When La$_{3}$Pt$_{3}$Bi$_{4}$ in #220 is calculated with r2SCAN+rVV10, the cell volume per atom is 26.4 Å^3/atom.

We ran rev-vdW-DF2 on As$_{2}$Se$_{2}$S in #12 and found that its calculated minimum direct energy gap is 0.79 eV.

We ran DFT-HSE06 on GaSbO$_{4}$·H$_{2}$O in #2 and found that its calculated band gap is 3.48 eV.

We ran PBEsol+DMFT at 600 K, paramagnetic on Ba$_{3}$FeSbO$_{7}$ in #63 (double counting: following, bands: pbesol, kelvin: 600) and found that its PM-phase electronic gap within DMFT is 3.07 eV, its largest long-lived local moment along one axis in paramagnetic DMFT is 4.71 μ_B and its largest instantaneous local magnetic moment along one axis from DMFT is 4.74 μ_B.